## a Ga vacancy near the interface of Al2SiO5 on GaN(0001), 3.5 Å into the GaN from interface 1, the Ga face, (0001), of GaN against Al2SiO5, at a site bonded to 4 N, Fermi level at the VBM of GaN, against α-Ga
HISS results
remark: one site in one model; the defect moves or rebonds away from this site; includes a wider rearrangement of the stack; not converged with the cell's size; an unsure charge correction; a hybrid's energy for a metal is a doubtful reference; not checked against measurements
formation energy (charge +4): 0.07 eV

## Al vacancy near the interface of SiO$_2$ on polar Al$_{0.25}$Ga$_{0.75}$N surfaces, 3.1 Å into the Al0.25Ga0.75N from interface 1, the metal face, (0001), of Al0.25Ga0.75N against SiO2, at a site bonded to 4 N
HISS results
remark: one site in one model; the defect moves or rebonds away from this site; not converged with the cell's size; an unsure charge correction; the same calculation in HSE06 missed its lab check
effective correlation energy U (charge +3): 0.80 eV

## amorphous Ta$_2$O$_5$ with 4.7 OH/nm², reaction O-H* + O-AlEt2* → (O)2AlEt* + C2H6 (later ligand exchange; following O-H* + AlEt3 → O-AlEt2* + C2H6; the grafted Al is bonded to one O and one OH of the surface), 1.27 nm² cell
r2SCAN+rVV10 results
remark: one patch of a glass that a learned potential made
Bader charge of the reacting O atom at the transition state: -1.37 e
Bader charge of the reacting H atom at the transition state: 0.46 e
Bader charge of the reacting Al atom at the transition state: 2.48 e
Bader charge of the reacting C atom at the transition state: -0.56 e

## amorphous In-Ga-Zn oxide (In:Ga:Zn = 1:1:2), In atom (bonded to 5 O at 2.07 to 2.19 Å), defect-free, quenched sample 8
r²SCAN results
remark: such values missed their lab check, which had only other elements; a learned potential made the glass
quadrupole coupling C_Q of ¹¹⁵In: -174 MHz
field-gradient asymmetry η: 0.76

## antipolar orthorhombic (Pbca) Hf0.5Zr0.5O2 with Ti on 12.5% of the cation sites, clamped to the polar phase's (111) plane at +2% biaxial strain, in its own lowest orientation, one quasi-random Hf14Zr14Ti4O64 cell
r2SCAN+rVV10 results
effective coordination number of O: 3.4
mean bond length of O: 2.134 Å

## the product complex of the gas-phase ligand exchange Sn(N(CH3)2)4 + BH3 → SnH(N(CH3)2)3 + BH2N(CH3)2, singlet
PW6B95-D3(BJ)//ωB97X-D3(BJ) results
remark: not checked against measurements
enthalpy at 298 K relative to the separated reactants: -241.8 kJ/mol

## clean Si(100) (p(2×2), buckled dimers), one impact of a neutral 25 eV C atom, incident along the normal, aimed at a point 0.1 Å from the highest Si atom, on a line that passes 0.10 Å from Si at the top and 1.82 Å from Si 1.4 Å below the top, slab at 0 K, at the moment of the greatest force on the projectile
PBEsol on r2SCAN geometries results
remark: not checked against measurements; one trajectory, not a mean
potential energy (relative to the slab at rest and the projectile far away): 16.62 eV

## Fe (#229), B bound to a monovacancy, ferromagnetic, vacancies in equilibrium, under 1 bar each of B2H6 and H2, if no compound forms
RPBE results
remark: not checked against measurements; beyond the dilute limit, so only a formal value
log10 of the solubility in B atoms per host atom (100 °C): -1.2
log10 of the solubility in B atoms per host atom (400 °C): 2.3
log10 of the solubility in B atoms per host atom (800 °C): 4.0

## rock salt MgO, complex of a substitutional N impurity at the O site and a substitutional B impurity at the Mg site (N$_\text{O}$–B$_\text{Mg}$), charge +1, spin 1/2, about Cs symmetry, nucleus: O with 5 Mg at 1.99 to 2.06 Å, 2.9 Å from the atom with the most spin, mean of 2 alike
r2SCAN on HSE06 geometries results
remark: this charge is never the stable one
quadrupole coupling eQVzz/h of ¹⁷O: 0.81 MHz
net spin on the atom (in its Voronoi cell): 0.032 electrons

## MoCl$_5$ on the chlorinated ($\bar{1}$11) surface of monoclinic HfO$_2$, carrying 2.3 terminal and 6.9 bridging Cl per nm², coverage 0.76 per nm², intact
r2SCAN+rVV10 results
net Bader charge on the adsorbate: -0.07 e
vacuum level shift on adsorption: 0.44 eV
magnitude of the adsorbate's Hirshfeld spin moment: 0.98 μB

## gas-phase reaction Cu(nacnac)(NH3) → Cu(nacnac) + NH3, nacnac: N,N'-dimethyl-2,4-pentanediiminato
a collision-limit estimate on ωB97M(2)//PBE0-D3(BJ) results
remark: not checked against measurements
log10 of an upper bound on the high-pressure rate constant in s⁻¹ (200 °C): 8.6
log10 of an upper bound on the high-pressure rate constant in s⁻¹ (300 °C): 10.1
log10 of an upper bound on the high-pressure rate constant in s⁻¹ (400 °C): 11.1

## amorphous In-Ga-Zn-O (In:Ga:Zn = 2:3:1), Ga atom (bonded to 4 O; 3.80 Å from the defect) at an O vacancy (charge 0; the missing O was bonded to 2 In and 2 Ga; nearest metals In at 1.9 Å, Ga at 1.9 Å, Ga at 2.4 Å, In at 2.4 Å and In at 3.6 Å)
r²SCAN results
remark: such values missed their lab check; a learned potential made the glass
quadrupole coupling C_Q of ⁷¹Ga: -30.0 MHz
field-gradient asymmetry η: 0.33

## oxygen vacancy in amorphous indium–silicon–zinc oxide (In:Si:Zn atomic ratio 3:1:2), mean over 3 sites with 3 In around the O site
HSE06 results
remark: a learned potential made the glass; not checked against measurements
lowest single-hop barrier (charge +2, the vacancy moves): 1.04 eV

## reaction ScCp3(g) + 3/2 [AlCl3]2(g) + 6 H2(g) → Al3Sc(s) + 3 CpH(g) + 9 HCl(g)
ωB97M(2) with measured sublimation enthalpies and rev-vdW-DF2's formation energy of the solid results
remark: the same calculation in ωB97M-V missed its lab check
reaction enthalpy at 298 K: 12.94 eV

## gaseous Ni(CO)3(py)⁻, doublet, in loosely held pieces, anion of: tricarbonyl(pyridine)nickel
ωB97X-D3(BJ) results
zero-point energy: 3.074 eV

## free-standing HfO$_2$ slab (parent phase: polar orthorhombic Pca21, orientation: (100), cation layers: 6), polar axis c, 1×2 cell, bare, doped with 1 Ce for Hf per 51 Å² cell, dopants in the second cation layer
LDA on r2SCAN+rVV10 geometries results
remark: the same calculation in r2SCAN+rVV10 missed its lab check
segregation energy from the film's middle (negative if favorable): -0.123 eV per Ce

## ScF3(100) at its fivefold site, reaction Sc(NMe2)3* → Sc vacancy + Sc(NMe2)3(g) at a top Sc atom (originally bonded to 5 F), 1.62 nm² cell
ωB97M-V//r2SCAN+rVV10 results
remark: not checked against measurements; a state may be metastable; includes a rearrangement of the surface; the vacancy's form may be peculiar to r2SCAN+rVV10
desorption energy of the etch product: 5.32 eV

## wurtzite ZnO with Ca on 8.33% of the cation sites, (0001) film at +3% biaxial strain, one quasi-random Zn44Ca4O48 cell, uniform polarization reversal through the layered hexagonal structure
HSE06 on r2SCAN+rVV10 geometries results
theoretical band gap (at the transition state): 3.09 eV

## uncoated AlN(10$\bar{1}$0) substrate, ordered monolayer of the amine C6H7N (R-NH2 → RNH2*, R = phenyl), 3.24 molecules per nm², 1 per cell
rev-vdW-DF2 results
remark: this kind of calculation missed its lab check; protons moved, so the layer isn't quite the equation's product
monolayer thickness (from the uncoated surface's top atom to the molecules', not counting H): 4.2 Å

## diamond-cubic Ge (#227), Mn interstitial defect (Mn$_\text{i}$), at the measured lattice, charge +1, spin 2, about C3v symmetry, nucleus: Ge with 4 Ge at 2.45 to 2.51 Å and 1 Mn at 2.86 Å, 2.86 Å from the atom with the most spin, mean of 3 alike
PBEsol on HSE06 geometries results
net spin on the atom (in its Voronoi cell): 0.034 electrons

## bare (110)-oriented Mo, band of the bend of CH bonded to two C and Mo (mixed with the C-C stretch of CH bonded to two C and Mo; the higher in wavenumber of 2 such; one mode per cell) at the reacting site before the step C5H5* + H* → CpH (earlier: CpH dissociates at a bond to H), 1.1 nm² cell
PBEsol results
remark: such values missed their lab check in r2SCAN+rVV10
harmonic wavenumber: 1307 cm-1

## hydroxylated (101) face of α-cristobalite SiO$_2$ with 4.9 OH nm⁻² present as single silanols, band of the O-H stretch of weakly hydrogen-bonded OH bonded to Si (the lower in wavenumber of 2 such; 2 modes per cell) at the reacting site before the step Ru(chd)(CO)3 → Ru(chd)(CO)2* + CO (chd = 1,3-cyclohexadiene), 1.6 nm² cell
PBEsol results
remark: not checked against measurements; rough, from few k-points
infrared intensity (per cell, summed over both in-plane directions): 1000 km/mol

## theta-Al2O3 (C2/m), Ga on Al's site next to interstitial H, charge 0, spin 1/2, on the Al site with 4 O at a mean 1.77 Å, about C1 symmetry, nucleus: O with 1 Ga at 1.89 Å and 3 Al at 1.93 to 1.98 Å, 2.28 Å from the atom with the most spin
HSE06 results
remark: this charge is never the stable one
isotropic ¹⁷O hyperfine coupling a: -32.5 MHz
axial ¹⁷O hyperfine coupling b (A∥ = a + 2b): -6.49 MHz
quadrupole coupling eQVzz/h of ¹⁷O: -2.25 MHz
field-gradient asymmetry η: 0.05
net spin on the atom (in its Voronoi cell): 0.036 electrons
net s spin on the atom (in its PAW sphere): 0.004 electrons

## ordered In$_{0.5}$Al$_{0.5}$P (#115), substitutional Pb impurity at the Al site (Pb$_\text{Al}$)
DD-RSH-CAM results
distance from the Pb atom to its nearest neighbour, P (charge +1): 2.58 Å
displacement of the Pb atom from the lattice site (charge +1): 0.01 Å
distance from the Pb atom to its nearest neighbour, P (charge -1): 2.75 Å
displacement of the Pb atom from the lattice site (charge -1): 0.25 Å